First-principles data

1. Mg4AuGa (I422): HSE06 (remark: without LO-TO splitting) highest optical phonon frequency at Γ 262 1/cm
2. SrBe2N2 (I4/mcm): r2SCAN (remark: without LO-TO splitting) highest optical phonon frequency at Γ 1032 1/cm
3. PbCl4 (I-42m), P = 6 GPa: rVV10 (remark: without LO-TO splitting) highest optical phonon frequency at Γ 342 1/cm
4. Li2TlGaTe4 (I-4), uniaxially strained by +2% along [001]: r2SCAN (remark: without LO-TO splitting) highest optical phonon frequency at Γ 330 1/cm